Simulation summary

ordered GaTe0.125Se0.875 (P1, no. 1), iodine at the selenium position (I_Se) (site 3 of 7), substituted fraction x = 1/14 / r2SCAN+D3(BJ) / lattice parameter a 3.834 Å / unit-cell parameter b 6.640 Å / cell parameter along the c axis 16.74 Å / average nearest-neighbor distance at the 3-coordinate dopant site 2.789 Å / volume change per atom 2.110 %
Cs2BrClF12 (R-3, no. 148) / LDA (remark: doubtful) / CBM effective mass 3.62 m_0
BaSrCa2Sb2O (I4mm) / PBEsol / theoretical band gap 0.53 eV
Ni4Nb (Imma, no. 74), (001)-oriented surface, 18.3 Å thick film / HSE06 / theoretical band gap 0.00 eV
Mg6NiO8 (Fm-3m) / r2SCAN / Hill shear modulus 116.2 GPa / Hill-averaged Young's modulus 279.0 GPa / second-order elastic constant C11 297.1 GPa / second-order elastic constant C12 84.24 GPa / second-order elastic constant C44 123.2 GPa / Poisson's ratio (Hill) 0.200
Ni2Co (P-3m1, no. 164), (0001)-oriented surface, 12.0 Å thick film / PBEsol / net magnetic moment μ 1.03 μB/atom
Ag2Ba2S2Se (P-1, no. 2), tellurium at the sulfur position (Te_S), substituted fraction x = 1/10 / r2SCAN / lattice parameter a 4.492 Å / unit-cell parameter b 6.399 Å / cell parameter along the c axis 7.765 Å / average nearest-neighbor distance at the 2-coordinate dopant site 2.763 Å / volume change per atom 1.633 %
Ca6SeTe5 (C2/m, no. 12), (010)-oriented surface, 6.6 Å thick film / HISS / theoretical band gap 1.95 eV
Bi2Hg (P-3m1, no. 164), (10-10)-oriented surface, 11.7 Å thick film / v2-sregTM / work function Φ 4.20 eV
MnRh2Al (Fm-3m), (110) surface, 8.4 Å film / optB86b-vdW / electronic DOS in a window of about ±0.2 eV centered on the Fermi energy 0.888 states/eV per atom / spin polarisation near the Fermi level 43.90 % / largest local magnetic moment (spin contribution) 3.760 Bohr magnetons
BaCaSn, (001) film, about 10 Å thick / HSE06 / theoretical minimum direct energy gap 0.626 eV
Ni3Sn (P63/mmc), (10-10) surface, 4.5 Å film / PBEsol / E_surf 1.57 J/m²
Mn3Ge (P63/mmc), Ga substituting for Ge, 25% Ga / PBEsol (remark: doubtful) / electronic DOS in a window of about ±0.4 eV centered on the Fermi energy 1.278 states/eV per atom / spin polarisation near the Fermi level 42.32 % / cell spin magnetic moment 16.29 Bohr magnetons / largest local magnetic moment (spin contribution) 1.422 Bohr magnetons
Al3FeSc4 (P4/mmm, no. 123) / r2SCAN / lattice parameter a 3.247 Å / cell parameter along the c axis 13.80 Å / mass per unit volume 3.614 g/cm3 / mean nearest-neighbour distance 2.847 Å / mean Fe–neighbor distance (8 nearest neighbors) 2.717 Å
PdIrNb2 (P4/mmm, no. 123) / HSE06 (remark: doubtful: it includes the strain energy of another functional's geometry) / E_form -0.54 eV per atom
CaPtAs (P-6m2) / LDA / electronic DOS in a window of about ±0.4 eV centered on the Fermi energy 0.429 states/eV per atom